According to r²SCAN+rVV10, CrB-type TaB (010) on orthorhombic ZrGeTe4 (010) (remark: this method failed a lab check: work of separation) has a work of separation of 2.44 J/m².
At the a dielectric-dependent hybrid+SOC level, the interface of PbZrxTi1−xO3 (x = 0.5) with PbHfxSn1−xO3 (x = 0.75) on a (001) PbZr0.75Ti0.25O3 substrate (remark: this method failed a lab check: barrier for electrons) shows an electron barrier from the first layer into the second of 0.337 eV.
According to HSE06+SOC, the interface of InAs with ZnxMg1−xTe (x = 0.9375) on a (110) InAs substrate has a hole barrier from the first layer into the second of 0.155 eV, a calculated first layer's gap of 0.300 eV and a calculated second layer's gap of 2.002 eV.
According to dielectric-dependent PBE0, the GaN/amorphous Al0.7Lu0.3O0.91N0.39 interface (remark: a learned potential made the glass) has a calculated insulator gap of 4.924 eV.
According to HSE06+SOC, the interface of AlxGa1−xSb (x = 0.5) with GaSb on a (001) GaSb substrate has an electron barrier from the first layer into the second of -0.378 eV, a hole barrier from the first layer into the second of -0.217 eV, a calculated first layer's gap of 1.184 eV and a calculated second layer's gap of 0.589 eV.
At the r²SCAN level, the AlP (110)–Pd3Pb interface shows an interface energy of 0.27 J/m².
At the r²SCAN+rVV10 level, cubic CoSi2 (110) on hexagonal Mo2GaC (0001) shows a work of separation of 4.76 J/m², a shortest distance across of 2.29 Å and a contact potential of 0.28 eV.
At the r²SCAN+rVV10 level, tetragonal MoSi2 (001) on chalcopyrite MgGeP2 (110) shows a shortest distance across of 2.23 Å and an interface dipole of -0.03 eV.
At the r²SCAN+rVV10 level, P63/mmc Hf(0001) on P63/mmc V2GaC(0001) shows a work of separation of 4.40 J/m², a shortest distance across of 2.58 Å and a contact potential of -0.41 eV.
At the r²SCAN+rVV10 with HSE06 band edges level, a cubic BaNbO3 (110) contact to tetragonal CuInSe2 (110) (remark: this method failed a lab check: a barrier's change between two metals on one substrate) shows an electron barrier of -0.67 eV and a hole barrier of 1.41 eV.
At the r²SCAN+rVV10 level, orthorhombic Cu3Sn (001) on trigonal Ag2BaS2 (10-11) (remark: this method failed a lab check: work of separation) shows a work of separation of 0.89 J/m².
According to r²SCAN with HSE06 band edges, the 4H-SiC (000-1)–PtAl2 interface (remark: this method failed its lab check) has an electron barrier of 1.29 eV and a hole barrier of 1.85 eV.
At the r²SCAN+rVV10 with dielectric-dependent hybrid r²SCAN band edges level, I-42d CuAlSe2(103) on I-42d AgGaS2(103), fit 2 (remark: not checked against measurements) shows a valence offset (film less substrate) of 0.67 eV and a conduction offset (film less substrate) of 0.58 eV.
At the r²SCAN+rVV10 with HSE06 band edges level, the LiTaO3 (10−10)/Ga (010) interface shows an electron barrier of 1.22 eV.
At the r²SCAN with HSE06 band edges level, the 3C-SiC (110)–Ti5Te4 interface (remark: this method failed its lab check) shows an electron barrier of 0.52 eV and a hole barrier of 1.70 eV.
According to HSE06+SOC, GaAs0.25Sb0.75/Al0.4375Ga0.5625As0.4375Sb0.5625 on GaAs0.25Sb0.75(001) has an electron barrier from the first layer into the second of 0.294 eV, a hole barrier from the first layer into the second of 0.266 eV, a calculated first layer's gap of 0.570 eV and a calculated second layer's gap of 1.130 eV.
According to r²SCAN, CoSi2(110)/Si(110) interface with S substituted for Si (1.59×10¹⁴ per cm²) (remark: the contact is strongly strained; an idealized interface; this method failed its lab check) has an energy relative to the main interface site (as an interstitial, in the interior of Si) of 1.39 eV, an energy relative to the main interface site (in place of Si, in the interior of Si) of 1.45 eV, an energy relative to the main interface site (in place of Si, in the fifth atomic layer of Si) of 1.40 eV, an energy relative to the main interface site (in place of Si, in the third atomic layer of Si) of 0.99 eV, an energy relative to the main interface site (in place of Si, in the first atomic layer of Si) of 0.00 eV and an energy relative to the main interface site (as an interstitial, in the interface) of 0.18 eV.
At the r²SCAN+rVV10 level, cubic HfW2 (111) on hexagonal BeO (0001)A (remark: this method failed a lab check: work of separation) shows a work of separation of 3.16 J/m².
According to r²SCAN, the In2AsP (110)–In interface has an interface energy of 0.40 J/m².
At the r²SCAN level, the O-terminated diamond (100)–CoSi2 interface shows an interface energy of -1.59 J/m².
According to HSE06+SOC, the interface of Ge with AlAs0.4375P0.5Sb0.0625 on a (110) Ge substrate has a hole barrier from the first layer into the second of 1.258 eV, a calculated first layer's gap of 0.716 eV and a calculated second layer's gap of 1.853 eV.
According to r²SCAN with HSE06 band edges, the SiGe (110)–Ba interface has an electron barrier of 0.64 eV and a hole barrier of 0.39 eV.
At the r²SCAN with HSE06 band edges level, the AlAs (001)–ScSn2 interface (remark: this method failed its lab check) shows an electron barrier of 0.44 eV and a hole barrier of 1.55 eV.
According to r²SCAN+rVV10 with HSE06 band edges, monolayer ZrS3 on Mo(111) (remark: the sheet didn't stay whole; this method failed a lab check: a barrier's change between two contacts, against spectra) has an electron barrier of 0.055 eV and a hole barrier of 1.969 eV.